Calculated properties

crystal, space group, method, remark, CBM effective mass [m_0]
I2 O4 Pb3 Te1, Amm2, MS-B86bl, -, 0.45
As2 Bi1 O8 Sc1, Pnc2, GAM, -, 3.64
Ga4AlPAs4, R3m, LDA, -, 0.04
PCl3, P63, r²SCAN+D3(BJ), doubtful, 1.22
Al3 Ga1 O12 Y4, P-1, PBEsol, -, 0.59
I1 Te1 Y1, Pmmn, optB88-vdW, doubtful, 0.76
Al1 Ga1 In1 P3, Cm, r²SCAN, doubtful, 0.36
Ag5 Bi1 F8, C2/m, PBEsol, -, 1.57